First-principles data

Q: What does DFT-r2SCAN give for FePt3 [R-3m]?
A: The magnetic moment is 1.0 μB per atom.
As measured, FePt3 (disordered, Fm-3m) has a saturation moment per atom of 1 μB (disordered by plastic deformation, 24.9 at.% Fe).

Q: What does DFT-r2SCAN give for MgCdZn2O4 [R3m] (+1% uniaxial strain along [0001])?
A: The elastic strain energy is 0.705 meV atom⁻¹ and the uniaxial stress (tension positive) is 1.822 GPa.

Task: estimate the DFT-HSE06 result for Ga2AlAsSe3 [Cm].
Answer: theoretical electronic band gap 1.3 eV

Task: estimate the r²SCAN+rVV10 result for CoAlCl6 [C2/m].
Answer: average volume per atom 21 A^3/atom

Q: What does rSCAN give for Sc2TeN [P4/mmm]?
A: The E_form is -0.8 eV/atom.

Q: What does DFT (LDA) give for C10H12N4O5Se [P1]?
A: The theoretical direct band gap is 3.001 eV.

Task: estimate the DFT-PBEsol result for Y3Co [Cmcm] (at 6 GPa).
Answer: DOS near EF (about ±0.2 eV) 1.204 states/eV per atom

Task: estimate the HSE12s result for MoPt3 [Pm-3m].
Answer: DOS near EF (about ±0.2 eV) 0.535 states/eV per atom, spin polarization near the Fermi level 67.70 %, GH 106.8 GPa, modulus of elasticity (Hill average) 283.1 GPa, C11 357.8 GPa and C12 225.2 GPa